DFT results

TASK gives V_O–S complex near the a-Al2O3/a-InGaZn4O7 interface (in the amorphous Al2O3, 0.2 Å away from interface 1) (remark: one site in one model; the passivant doesn't stay bonded at the defect; includes a wider rearrangement of the stack; the same calculation in HSE06 missed its lab check) an ε(+6/0) − E_VBM, a-InGaZn4O7 of 0.49 eV.
r²SCAN gives O interstitial near the amorphous HfO2/amorphous InGaZn4O7 interface (distance to interface 1 = 2.4 Å, in a-HfO2, local coordination 3 Hf + 1 O at q = +2, 4 Hf at q = -2) (remark: one site in one model; a metastable level in HSE06; the glass itself may hold the carrier; includes a wider rearrangement of the stack; the defect moves or rebonds away from this site; not converged with the cell's size; the same calculation in HSE06 missed its lab check) an ε(-1/-2) − E_VBM, a-InGaZn4O7 of 0.55 eV.